Computed values

Crystal & System & Theory & Remark & Result \\
\hline
amorphous SiO2 with 4.1 OH per nm² & (benzene)(1,3-cyclohexadiene)ruthenium adsorbed, 1.45 nm² cell & transition-state theory on ωB97M-V//r2SCAN+rVV10 & not checked against measurements; one patch of a glass that a learned potential made; the slab has a lower form & Arrhenius E_des for intact molecular desorption at 250 °C 1.03 eV; log10 k_des (k_des in s⁻¹) for desorption of the intact molecule at 150 °C 5.6; log10 k_des (k_des in s⁻¹) for desorption of the intact molecule at 250 °C 8.0; log10 k_des (k_des in s⁻¹) for desorption of the intact molecule at 350 °C 9.6; log10 k_des (k_des in s⁻¹) for desorption of the intact molecule at 450 °C 10.7 \\
bare Ru(0001) surface & Hf(NO3)4 adsorbed on a full inhibitor layer of (dimethylamino)trimethylsilane (bound by SiMe3(NMe2) → SiC5H14N* + ½ H2; 1.9 per nm²), less one molecule per cell,, cell footprint 1.57 nm² & transition-state theory on r2SCAN+rVV10 & not checked against measurements; with estimated vibrations & Arrhenius E_des for intact molecular desorption at 250 °C 2.59 eV; log10 of the prefactor of molecular desorption in s⁻¹ at 250 °C 18.8; log10 k_des (k_des in s⁻¹) for desorption of the intact molecule at 150 °C -12.1; log10 k_des (k_des in s⁻¹) for desorption of the intact molecule at 250 °C -6.1; log10 k_des (k_des in s⁻¹) for desorption of the intact molecule at 350 °C -2.1 \\